Computed values

At the r2SCAN level, CaSc$_2$GaO in P4/mmm, #123 shows a bulk elastic modulus of 91 GPa.